DFT results

transition-state theory on r2SCAN-D4//PBE0-D3(BJ) predicts that the gas-phase reaction LaI3 + H2O → LaI2(OH) + HI (remark: not checked against measurements; the saddle lies below the separated products; the reactants first form a complex; the barrier from the reactants' complex may be much higher) has a log10 of the rate per molecule in s⁻¹ under 100 Pa of the co-reactant (200 °C) of 4.3, a log10 of the rate per molecule in s⁻¹ under 100 Pa of the co-reactant (300 °C) of 4.3 and a log10 of the rate per molecule in s⁻¹ under 100 Pa of the co-reactant (400 °C) of 4.2.
transition-state theory on PBE0-D3(BJ) gives the gas-phase reaction Sb(NMe2)3 + NH3 → Sb(NH2)(NMe2)2 + HNMe2 (remark: not checked against measurements; the barrier from the reactants' complex may be much higher) a log10 of the rate per molecule in s⁻¹ under 100 Pa of the co-reactant (200 °C) of -5.2, a log10 of the rate per molecule in s⁻¹ under 100 Pa of the co-reactant (300 °C) of -3.8 and a log10 of the rate per molecule in s⁻¹ under 100 Pa of the co-reactant (400 °C) of -2.9.
transition-state theory on ωB97M(2)//PBE0-D3(BJ) predicts that the gas-phase reaction InCp3 + H2O → InCp2(OH) + CpH (remark: not checked against measurements; the saddle lies below the separated products; the barrier from the reactants' complex may be much higher) has a log10 of the rate per molecule in s⁻¹ under 100 Pa of the co-reactant (200 °C) of -1.5, a log10 of the rate per molecule in s⁻¹ under 100 Pa of the co-reactant (300 °C) of -1.1 and a log10 of the rate per molecule in s⁻¹ under 100 Pa of the co-reactant (400 °C) of -0.7.
transition-state theory on r2SCAN-D4//PBE0-D3(BJ) gives the gas-phase reaction RhCp(C2H4)2 + H2 → RhH(C2H4)2 + CpH (remark: not checked against measurements; the saddle lies below the separated products; oxidative addition wasn't searched) a log10 of the rate per molecule in s⁻¹ under 100 Pa of the co-reactant (200 °C) of -12.4, a log10 of the rate per molecule in s⁻¹ under 100 Pa of the co-reactant (300 °C) of -9.6 and a log10 of the rate per molecule in s⁻¹ under 100 Pa of the co-reactant (400 °C) of -7.6.
transition-state theory on ωB97M-V//PBE0-D3(BJ) predicts that the gas-phase reaction Zn(OMe)2 + H2S → Zn(OMe)(SH) + MeOH (remark: not checked against measurements; the reactants first form a complex; the barrier from the reactants' complex may be much higher) has a log10 of the rate per molecule in s⁻¹ under 100 Pa of the co-reactant (200 °C) of 4.6, a log10 of the rate per molecule in s⁻¹ under 100 Pa of the co-reactant (300 °C) of 4.3 and a log10 of the rate per molecule in s⁻¹ under 100 Pa of the co-reactant (400 °C) of 4.1.
transition-state theory on ωB97M-V//PBE0-D3(BJ) predicts that the gas-phase reaction In(iPr-fmd)3 + NH3 → In(NH2)(iPr-fmd)2 + HiPr-fmd (iPr-fmd: N,N'-diisopropylformamidinato) (remark: not checked against measurements; the saddle lies below the separated products; the barrier from the reactants' complex may be much higher) has a log10 of the rate per molecule in s⁻¹ under 100 Pa of the co-reactant (200 °C) of 2.4, a log10 of the rate per molecule in s⁻¹ under 100 Pa of the co-reactant (300 °C) of 2.8 and a log10 of the rate per molecule in s⁻¹ under 100 Pa of the co-reactant (400 °C) of 2.9.
transition-state theory on CCSD(T)//PBE0-D3(BJ) gives the gas-phase reaction P(OiPr)3 + H2O → P(OH)(OiPr)2 + iPrOH (remark: not checked against measurements; the barrier from the reactants' complex may be much higher) a log10 of the rate per molecule in s⁻¹ under 100 Pa of the co-reactant (200 °C) of -17.4, a log10 of the rate per molecule in s⁻¹ under 100 Pa of the co-reactant (300 °C) of -14.0 and a log10 of the rate per molecule in s⁻¹ under 100 Pa of the co-reactant (400 °C) of -11.7.
transition-state theory on ωB97M-V//PBE0-D3(BJ) predicts that the gas-phase reaction SiMe2(NMe2)2 + H2O → SiMe2(NMe2)(OH) + HNMe2 (remark: not checked against measurements; the barrier from the reactants' complex may be much higher) has a log10 of the rate per molecule in s⁻¹ under 100 Pa of the co-reactant (200 °C) of -7.6, a log10 of the rate per molecule in s⁻¹ under 100 Pa of the co-reactant (300 °C) of -5.9 and a log10 of the rate per molecule in s⁻¹ under 100 Pa of the co-reactant (400 °C) of -4.7.
transition-state theory on r2SCAN-D4//PBE0-D3(BJ) gives the gas-phase reaction Ru(iPr-amd)2(CO)2 + H2 → RuH(iPr-amd)(CO)2 + HiPr-amd (iPr-amd: N,N'-diisopropylacetamidinato) (remark: not checked against measurements; oxidative addition wasn't searched) a log10 of the rate per molecule in s⁻¹ under 100 Pa of the co-reactant (200 °C) of -8.7, a log10 of the rate per molecule in s⁻¹ under 100 Pa of the co-reactant (300 °C) of -6.4 and a log10 of the rate per molecule in s⁻¹ under 100 Pa of the co-reactant (400 °C) of -4.8.
transition-state theory on ωB97M(2)//PBE0-D3(BJ) gives the gas-phase reaction HfBr4 + NH3 → HfBr3(NH2) + HBr (remark: not checked against measurements; the barrier from the reactants' complex may be much higher) a log10 of the rate per molecule in s⁻¹ under 100 Pa of the co-reactant (200 °C) of -5.7, a log10 of the rate per molecule in s⁻¹ under 100 Pa of the co-reactant (300 °C) of -4.1 and a log10 of the rate per molecule in s⁻¹ under 100 Pa of the co-reactant (400 °C) of -3.0.
transition-state theory on ωB97M(2)//PBE0-D3(BJ) gives the gas-phase reaction HfCp2Me2 + HF → HfCpMe2F + CpH (remark: not checked against measurements; the barrier from the reactants' complex may be much higher) a log10 of the rate per molecule in s⁻¹ under 100 Pa of the co-reactant (200 °C) of -5.3, a log10 of the rate per molecule in s⁻¹ under 100 Pa of the co-reactant (300 °C) of -3.8 and a log10 of the rate per molecule in s⁻¹ under 100 Pa of the co-reactant (400 °C) of -2.7.
transition-state theory on ωB97M-V//PBE0-D3(BJ) predicts that the gas-phase reaction Mo(OtBu)6 + H2O → Mo(OH)(OtBu)5 + tBuOH (remark: not checked against measurements; the barrier from the reactants' complex may be much higher) has a log10 of the rate per molecule in s⁻¹ under 100 Pa of the co-reactant (200 °C) of -16.4, a log10 of the rate per molecule in s⁻¹ under 100 Pa of the co-reactant (300 °C) of -13.3 and a log10 of the rate per molecule in s⁻¹ under 100 Pa of the co-reactant (400 °C) of -11.1.
transition-state theory on PBE0-D3(BJ) gives the gas-phase reaction GaI3 + HF → GaFI2 + HI (remark: not checked against measurements; the saddle lies below the separated products; the barrier from the reactants' complex may be much higher) a log10 of the rate per molecule in s⁻¹ under 100 Pa of the co-reactant (200 °C) of -0.7, a log10 of the rate per molecule in s⁻¹ under 100 Pa of the co-reactant (300 °C) of 0.1 and a log10 of the rate per molecule in s⁻¹ under 100 Pa of the co-reactant (400 °C) of 0.6.
transition-state theory on PBE0-D3(BJ) predicts that the gas-phase reaction Rh(acnac)3 + NH3 → Rh(NH2)(acnac)2 + Hacnac (acnac: 4-methylamino-3-penten-2-onato) (remark: not checked against measurements; the saddle lies below the separated products; the barrier from the reactants' complex may be much higher) has a log10 of the rate per molecule in s⁻¹ under 100 Pa of the co-reactant (200 °C) of -4.7, a log10 of the rate per molecule in s⁻¹ under 100 Pa of the co-reactant (300 °C) of -2.0 and a log10 of the rate per molecule in s⁻¹ under 100 Pa of the co-reactant (400 °C) of -1.4.
transition-state theory on PBE0-D3(BJ) gives the gas-phase reaction Mn(MeCp)(CO)3 + HF → MnF(CO)3 + MeCpH (remark: not checked against measurements; the saddle lies below the separated products; the barrier from the reactants' complex may be much higher) a log10 of the rate per molecule in s⁻¹ under 100 Pa of the co-reactant (200 °C) of -13.6, a log10 of the rate per molecule in s⁻¹ under 100 Pa of the co-reactant (300 °C) of -10.7 and a log10 of the rate per molecule in s⁻¹ under 100 Pa of the co-reactant (400 °C) of -8.7.
transition-state theory on PBE0-D3(BJ) predicts that the gas-phase reaction Ni(EtCp)2 + H2O → Ni(EtCp)(OH) + EtCpH (remark: not checked against measurements; the saddle lies below the separated products; the barrier from the reactants' complex may be much higher) has a log10 of the rate per molecule in s⁻¹ under 100 Pa of the co-reactant (200 °C) of -7.5, a log10 of the rate per molecule in s⁻¹ under 100 Pa of the co-reactant (300 °C) of -5.8 and a log10 of the rate per molecule in s⁻¹ under 100 Pa of the co-reactant (400 °C) of -4.6.
transition-state theory on ωB97M(2)//PBE0-D3(BJ) predicts that the gas-phase reaction Al(iPr)3 + HF → Al(iPr)2F + C3H8 (remark: not checked against measurements; the reactants first form a complex; the barrier from the reactants' complex may be much higher) has a log10 of the rate per molecule in s⁻¹ under 100 Pa of the co-reactant (200 °C) of 4.4, a log10 of the rate per molecule in s⁻¹ under 100 Pa of the co-reactant (300 °C) of 4.0 and a log10 of the rate per molecule in s⁻¹ under 100 Pa of the co-reactant (400 °C) of 3.7.
transition-state theory on CCSD(T)//PBE0-D3(BJ) predicts that the gas-phase reaction BMe3 + HF → BMe2F + CH4 (remark: not checked against measurements; the barrier from the reactants' complex may be much higher) has a log10 of the rate per molecule in s⁻¹ under 100 Pa of the co-reactant (200 °C) of -6.8, a log10 of the rate per molecule in s⁻¹ under 100 Pa of the co-reactant (300 °C) of -5.1 and a log10 of the rate per molecule in s⁻¹ under 100 Pa of the co-reactant (400 °C) of -3.9.
transition-state theory on ωB97M(2)//PBE0-D3(BJ) gives the gas-phase reaction Ti(NMe2)4 + HF → TiF(NMe2)3 + HNMe2 (remark: not checked against measurements; the reactants first form a complex; the barrier from the reactants' complex may be much higher) a log10 of the rate per molecule in s⁻¹ under 100 Pa of the co-reactant (200 °C) of 6.6, a log10 of the rate per molecule in s⁻¹ under 100 Pa of the co-reactant (300 °C) of 5.9 and a log10 of the rate per molecule in s⁻¹ under 100 Pa of the co-reactant (400 °C) of 5.5.
transition-state theory on ωB97M(2)//PBE0-D3(BJ) gives the gas-phase reaction Ge(NMe2)4 + HF → GeF(NMe2)3 + HNMe2 (remark: not checked against measurements; the reactants first form a complex; the barrier from the reactants' complex may be much higher) a log10 of the rate per molecule in s⁻¹ under 100 Pa of the co-reactant (200 °C) of 2.7, a log10 of the rate per molecule in s⁻¹ under 100 Pa of the co-reactant (300 °C) of 2.7 and a log10 of the rate per molecule in s⁻¹ under 100 Pa of the co-reactant (400 °C) of 2.7.
transition-state theory on PBE0-D3(BJ) predicts that the gas-phase reaction Sn(NEtMe)4 + HF → SnF(NEtMe)3 + HNEtMe (remark: not checked against measurements; the reactants first form a complex; the barrier from the reactants' complex may be much higher) has a log10 of the rate per molecule in s⁻¹ under 100 Pa of the co-reactant (300 °C) of 6.7 and a log10 of the rate per molecule in s⁻¹ under 100 Pa of the co-reactant (400 °C) of 6.0.
transition-state theory on PBE0-D3(BJ) predicts that the gas-phase reaction Ir(MeCp)(CO)2 + H2 → IrH(CO)2 + MeCpH (remark: not checked against measurements; the saddle lies below the separated products; oxidative addition wasn't searched) has a log10 of the rate per molecule in s⁻¹ under 100 Pa of the co-reactant (200 °C) of -12.2, a log10 of the rate per molecule in s⁻¹ under 100 Pa of the co-reactant (300 °C) of -9.5 and a log10 of the rate per molecule in s⁻¹ under 100 Pa of the co-reactant (400 °C) of -7.5.
transition-state theory on ωB97M-V//PBE0-D3(BJ) predicts that the gas-phase reaction GeCl4 + NH3 → GeCl3(NH2) + HCl (remark: not checked against measurements; the barrier from the reactants' complex may be much higher) has a log10 of the rate per molecule in s⁻¹ under 100 Pa of the co-reactant (200 °C) of -5.0, a log10 of the rate per molecule in s⁻¹ under 100 Pa of the co-reactant (300 °C) of -3.6 and a log10 of the rate per molecule in s⁻¹ under 100 Pa of the co-reactant (400 °C) of -2.7.
transition-state theory on r2SCAN-D4//PBE0-D3(BJ) gives the gas-phase reaction Li(dmap) + H2O → Li(OH) + Hdmap (dmap: 1-dimethylamino-2-propoxo) (remark: not checked against measurements; the saddle lies below the separated products; the reactants first form a complex; the barrier from the reactants' complex may be much higher) a log10 of the rate per molecule in s⁻¹ under 100 Pa of the co-reactant (200 °C) of 2.6, a log10 of the rate per molecule in s⁻¹ under 100 Pa of the co-reactant (300 °C) of 3.4 and a log10 of the rate per molecule in s⁻¹ under 100 Pa of the co-reactant (400 °C) of 4.0.